Computed values

an isolated TiO₂(001) slab of 10 cation layers cleaved from bulk anatase (I41/amd) (clean surface) was studied in r²SCAN+rVV10 (remark: not checked against measurements; these methods wrongly put other TiO2 phases below rutile), where its energy relative to the bulk rutile (P42/mnm) phase equals 237.3 meV per cation and its energy of the crystal that it was cut from relative to the bulk rutile (P42/mnm) phase equals -4.3 meV per cation.